Computed values

Q: What does HISS give for a Si dangling bond (backed by three Si, a model of the Pb1 centre) with added O near the interface of Si(001)/SiO2 system (distance from interface 2 into the Si: 0.7 Å) (remark: one site in one model; the site was built around H, so may be tight; a lower structure may be missing; the passivant also bonds to other atoms; the defect moves or rebonds away from this site; a nearby site is lower; not checked against measurements)?
A: The passivation energy relative to O2 molecules (negative if exothermic) with the Fermi level at Si midgap is -3.17 eV and the passivation reaction energy (negative if exothermic) from H2O, releasing H2 (Fermi level at mid-gap of Si) is -0.42 eV.

Q: What does HISS give for the nitrogen vacancy with added oxygen near the interface between Si3N4 and (001) silicon (distance from interface 1 into the Si: 0.1 Å) (remark: one site in one model; not checked against measurements)?
A: The passivation energy relative to O2 molecules (negative if exothermic) with the Fermi level at Si midgap is -5.83 eV and the passivation reaction energy (negative if exothermic) from H2O, releasing H2 (Fermi level at mid-gap of Si) is -3.07 eV.

Task: estimate the HISS result for a regular Si-Si bond with added O near the interface of Si4O5N2 on Si(001) (distance from interface 1 into the Si: 1.0 Å) (remark: one site in one model; not checked against measurements).
Answer: passivation energy relative to O2 molecules (negative if exothermic) with the Fermi level at Si midgap -4.93 eV and passivation reaction energy (negative if exothermic) from H2O, releasing H2 (Fermi level at mid-gap of Si) -2.17 eV

Q: What does r²SCAN give for an N vacancy with added O near the interface of Al2O3 on GaN(0001) (1.5 Å from the Al2O3/Ga-face GaN(0001) interface (interface 1), on the GaN side) (remark: one site in one model; the defect moves or rebonds away from this site; includes a wider rearrangement of the stack; not checked against measurements)?
A: The passivation reaction energy relative to O2 molecules, with the Fermi level at GaN midgap (negative if exothermic) is -4.26 eV and the passivation reaction energy (negative if exothermic) from H2O, releasing H2 (Fermi level at mid-gap of GaN) is -1.78 eV.